rutile O₂Ti, point defect Pd_Ti, charge -2, spin 1, about D2h symmetry, nucleus: Pd with 6 O at 2.10 to 2.16 Å, part of the defect and with the most spin / HSE (remark: transition-metal guests' couplings missed their lab check; the orbital term is left out, and may be large) / axial ¹⁰⁵Pd hyperfine coupling b (A∥ = a + 2b) 3.53 MHz
monoclinic HfO₂, point defect Pd_Hf, charge +2, spin 1, about C1 symmetry, nucleus: Pd with 6 O at 1.94 to 2.10 Å, part of the defect, 2.0 Å from the atom with the most spin / DD-PBE0 on HSE06 geometries (remark: transition-metal guests' couplings missed their lab check; the orbital term is left out, and may be large) / axial ¹⁰⁵Pd hyperfine coupling b (A∥ = a + 2b) 2.17 MHz
baddeleyite (O₂Zr), point defect Pd_Zr, charge +1, spin 1/2, about C1 symmetry, nucleus: Pd with 6 O at 1.94 to 2.11 Å, part of the defect, 2.0 Å from the atom with the most spin / HSE (remark: transition-metal guests' couplings missed their lab check; a lower, rearranged state exists; the orbital term is left out, and may be large) / axial ¹⁰⁵Pd hyperfine coupling b (A∥ = a + 2b) 3.82 MHz